Computed values

A Ga atom (bonded to 4 O; to 5 O without the defect; 3.87 Å from the defect) at an O vacancy holding one H (charge -1; as H on metal; the missing O was bonded to 3 Ga; nearest metals Ga at 1.9 Å, Ga at 2.0 Å, Ga at 2.5 Å, Ga at 2.9 Å and Zn at 3.0 Å) in amorphous GaZnO_x (Ga/Zn = 5/1) was studied in DFT (r2SCAN) (remark: not checked against measurements; a learned potential made the glass; metals trap two of the electrons; includes a lasting rearrangement of the glass; without the cell's charged background, about 0.2 eV higher per unit of positive charge; with the core hole its sign may differ), where its initial-state Ga 1s core-level binding energy shift relative to the Ga average in the defect-free film equals -0.48 eV and its initial-state chemical shift of the Ga 1s XPS binding energy from the same atom's defect-free value equals -0.42 eV.
Within DFT (r2SCAN), a Ga atom (bonded to 5 O; 3.79 Å from the defect) at interstitial H (charge +1; as a hydroxyl; nearest metals Ga at 2.3 Å, Ga at 2.3 Å, Ga at 2.5 Å, Ga at 2.5 Å and Ga at 3.1 Å) in Ga2O3 (amorphous) (remark: not checked against measurements; a learned potential made the glass; without the cell's charged background, about 0.2 eV higher per unit of positive charge; with the core hole its sign may differ) is found to have an initial-state Ga 1s core-level binding energy shift relative to the Ga average in the defect-free film of -0.50 eV and an initial-state chemical shift of the Ga 1s XPS binding energy from the same atom's defect-free value of 0.08 eV.